{"formula": "InGaZnO₄ (amorphous, quench rate = 270 K/ps)", "case": "Zn atom (bonded to 4 O; 3.67 Å from the defect) at an O vacancy holding one H (charge -1; as H on metal; the missing O was bonded to 1 In, 1 Ga and 1 Zn; nearest metals Zn at 1.5 Å, Ga at 2.0 Å, In at 2.8 Å, In at 3.2 Å and Ga at 3.3 Å)", "xc": "LAK on r²SCAN geometries", "remark": "such values missed their lab check; a learned potential made the glass; it may ionize in a larger cell; metals trap two of the electrons, and in HSE06 such forms are almost never as stable as charge +1; the sign means little, as η is near 1", "C_Q(⁶⁷Zn) [MHz]": 17.0}